DFT results

1. In₃SbBi₂ (P3m1), neutral missing bismuth atom (site 1 of 2), 24-atom cell, chemical potentials of the pure elements: PW91 (remark: doubtful: it includes the strain energy of another functional's geometry) ΔEf 1.1 eV
2. ScGe₂SbTe₅ (P3m1), neutral missing germanium atom (site 2 of 2), 36-atom cell, chemical potentials of the pure elements: rev-vdW-DF2 (remark: doubtful) ΔEf 0.6 eV
3. Sn₂HfBa₃O₉ (P4/mmm), neutral hydrogen interstitial, 30-atom cell, chemical potentials of the pure elements: DFT-PBEsol ΔEf 1.5 eV
4. MoSeTe (P6̄m2), neutral selenium-on-tellurium antisite, 24-atom cell, chemical potentials of the pure elements: RPBE (remark: doubtful: it includes the strain energy of another functional's geometry) ΔEf -0.7 eV
5. IrPtGeSi (Pmc21), neutral Ir-on-Si antisite, 32-atom cell, from the pure elements: DFT-PBE (remark: doubtful: it includes the strain energy of another functional's geometry) ΔEf 3.7 eV
6. Mo₄S₃Se₃Te₂ (Pm), neutral missing tellurium atom (site 2 of 2), 24-atom cell, chemical potentials of the pure elements: PBE+D3(BJ) ΔEf 2.0 eV
7. mullite-type Al₄Bi₂O₉, neutral missing oxygen atom (site 2 of 4), 30-atom cell, chemical potentials of the pure elements: DFT-PBEsol (remark: doubtful: it includes the strain energy of another functional's geometry) ΔEf 6.6 eV
8. Pb₃Sn₂Se₄Te (I4mm), neutral missing lead atom (next to 5 Se and 1 Te), 30-atom cell, chemical potentials of the pure elements: DFT (LDA) ΔEf 2.1 eV
9. Ga₃In₃PAs₅ (R3), neutral arsenic-on-gallium antisite, 24-atom cell, chemical potentials of the pure elements: PET-MAD-S 1.6 (machine-learned potential) ΔEf 2.0 eV
10. silver(I) sulfide (Cmcm), neutral sulfur-on-silver antisite (3-fold site), -1% biaxial (001) strain, 24-atom supercell, S-rich conditions: MACE-MPA-0 (machine-learned potential) (remark: doubtful: it relaxed to a cell whose proportions differ from the given one's by over 8%) ΔEf 1.2 eV
11. Co₄GeSi₃ (R3), neutral nitrogen interstitial, 32-atom cell, chemical potentials of the pure elements: DFT-PBE (remark: doubtful: it includes the strain energy of another functional's geometry) ΔEf 2.9 eV
12. Ga₂TeSe (P6₃mc), neutral missing selenium atom, 32-atom cell, chemical potentials of the pure elements: DFT (LDA) (remark: doubtful: it includes the strain energy of another functional's geometry) ΔEf 3.2 eV
13. zinc silicon nitride (P3m1), neutral missing silicon atom, 36-atom cell, chemical potentials of the pure elements: DFT (LDA) (remark: doubtful: it includes the strain energy of another functional's geometry) ΔEf 4.3 eV
14. Ti₂ZrHfSi₈ (C222), neutral zirconium-on-silicon antisite (next to 2 Hf, 5 Si, 2 Ti and 1 Zr), 36-atom cell, chemical potentials of the pure elements: PET-OMat-S (machine-learned potential) ΔEf 0.8 eV
15. millerite (nickel monosulfide), neutral nickel self-interstitial, supercell of 30 atoms, under nickel-rich conditions: DFT-PBE (remark: doubtful: it includes the strain energy of another functional's geometry) ΔEf 1.1 eV
16. W₂SSe₃ (P3m1), neutral sulfur self-interstitial, 24-atom cell, chemical potentials of the pure elements: optB88-vdW (remark: doubtful: it includes the strain energy of another functional's geometry) ΔEf 3.5 eV